Al2SiB2 (P3m1) / DFT (r2SCAN) / volume 11.7 Å³/atom
Mn11Ge9N20 (I-4) / DFT (r2SCAN) / density 5.47 g/cm³ / energy above competing phases 25 meV/atom / cohesive energy 4.56 eV/atom
HgGaAlGeAs4 (Pc) / DFT (r2SCAN) / bulk modulus 68 GPa
Ir2GeP4S (C2/m), temperature: 300 / Boltzmann equation in PET-MAD, on a structure that the potential relaxed and DFT didn't / share of the lattice thermal conductivity that is tunnelling between modes at 300 K by the Boltzmann equation in a learned potential 0.81 % / share of the heat-carrying phonons' scattering that is by four-phonon collisions at 300 K by the Boltzmann equation in a learned potential 2.4 % / free path beyond which half of the heat is carried at 300 K by the Boltzmann equation in a learned potential 230.9 nm / lattice thermal conductivity along a at 300 K by the Boltzmann equation in a learned potential 21.97 W/(m K) / lattice thermal conductivity along b at 300 K by the Boltzmann equation in a learned potential 19.77 W/(m K) / lattice thermal conductivity along c at 300 K by the Boltzmann equation in a learned potential 18.55 W/(m K)
Na4AgAu (I422) / DFT (r2SCAN) / shear modulus 10 GPa / Young's modulus 27 GPa
La2LuV3O12 (C2/c) / DFT (r2SCAN) / calculated band gap 3.34 eV
KHgAuSnTe4 (C2) / DFT (r2SCAN) / density 5.99 g/cm³ / energy above competing phases -4 meV/atom / cohesive energy 2.56 eV/atom
Hf2TiNbN4 (R-3m) / DFT (r2SCAN) / bulk modulus 283 GPa